Computed values

Q: What does vdW-DF-cx give for 2H-silver (remark: without LO-TO splitting)?
A: The ω_max(Γ) is 185 1/cm.

Task: estimate the r2SCAN meta-GGA result for Ga3AlP4 in P3m1 (on the lattice of Ga3AlAs4) (remark: without LO-TO splitting).
Answer: ω_max(Γ) 396 1/cm